Calculated properties

compound & space group & method & remark & photon energy hν at the 1 per micron onset of direct absorption [eV] & calculated onset–gap separation (E_onset − E_gap) [eV] & photon energy hν at the 10 per micron onset of direct absorption [eV] & direct absorption coefficient at 589 nm [per μm] & photovoltaic efficiency limit of a 0.5 μm film from direct optical transitions [%] \\
\hline
C2H10AlN & P21/c & r2SCAN+rVV10 shifted to the HSE06 gap & - & 6.59 & 0.25 & 7.17 & 0.00 & 0.0 \\
orthorhombic lithium orthotantalate (Li3TaO4) & Pmn2_1 & r2SCAN shifted to the HSE06 gap & - & 7.51 & 0.49 & 7.71 & 0.00 & 0.0 \\
orthorhombic Br3CdFTl2 & Immm & r2SCAN+rVV10 shifted to the HSE06 gap & - & 3.59 & 0.32 & 4.37 & 0.00 & 0.8 \\
monoclinic BaF5Y & C2/c & r2SCAN shifted to the HSE06 gap & - & 8.78 & 0.31 & 9.93 & 0.00 & 0.0 \\
trigonal Br6LiPuSr & P-31c & r2SCAN+rVV10 shifted to the HSE06 gap & - & 5.20 & 1.77 & 5.90 & 0.00 & 0.2 \\
triclinic C9H4OF4 & P1 & r2SCAN+rVV10 shifted to the HSE06 gap & - & 4.38 & 0.00 & 4.42 & 0.00 & 0.0 \\
tetragonal Cu2GdNdO2S2 & P4mm & r2SCAN shifted to the HSE06 gap & 4f levels left out & 2.86 & 0.06 & 3.49 & 0.00 & 6.0 \\
tetragonal Co2K6O5 & P4_2/mnm & r2SCAN+U shifted to the HSE06 gap & - & 3.31 & 0.48 & 4.17 & 0.00 & 2.3 \\
monoclinic Cs2Mg2SeTe2 & C2/m & r2SCAN+rVV10 shifted to the HSE06 gap & - & 3.56 & 0.30 & 3.96 & 0.00 & 1.5 \\
monoclinic F15NbOSn6 & Cc & r2SCAN shifted to the HSE06 gap & - & 4.00 & 0.05 & 4.70 & 0.00 & 0.0 \\
orthorhombic C4H14GaN & Pnma & r2SCAN+rVV10 shifted to the HSE06 gap & - & 6.76 & 0.12 & 6.95 & 0.00 & 0.0 \\
CsReO4 & Pnma & r2SCAN shifted to the HSE06 gap & - & 6.06 & 0.03 & 6.10 & 0.00 & 0.0 \\